{"compound": "CHCCHCO* dissociation into CHCCH* and CO* on the Al/Ru-terminated RuAl(110) surface", "method": "RPBE//rev-vdW-DF2", "activation barrier from the adsorbed reactant [eV]": 0.47, "energy of the transition state relative to the gas-phase reactant [eV]": -2.42}
{"compound": "SiI2CH2CHCH2* dissociation into CH2CHCH2* and SiI2* on the Co/Si-terminated CoSi2(110) surface", "method": "rev-vdW-DF2", "remark": "not checked against measurements; an adsorbate has partly split", "reaction energy (each species adsorbed separately) [eV]": 0.41}
{"compound": "ordered Hf0.5Zr0.5O2", "space_group": "P21", "system": "point defect Pd(Hf), ordered alloy", "method": "hybrid DFT (HSE06)", "lowest stable charge [e]": -4}
{"compound": "a-InGaZnO (In:Ga:Zn = 3:1:1)", "system": "In atom (bonded to 5 O; 3.33 Å from the defect) at an O vacancy holding two H (charge 0; as two H on metals; the missing O was bonded to 2 In and 1 Ga; nearest metals In at 1.8 Å, Ga at 2.0 Å, In at 2.9 Å, Zn at 3.1 Å and In at 3.3 Å)", "method": "LAK on r2SCAN geometries", "remark": "such values missed their lab check, which had only other elements; a learned potential made the glass; includes a lasting rearrangement of the glass", "quadrupole coupling C_Q of ¹¹⁵In [MHz]": -119}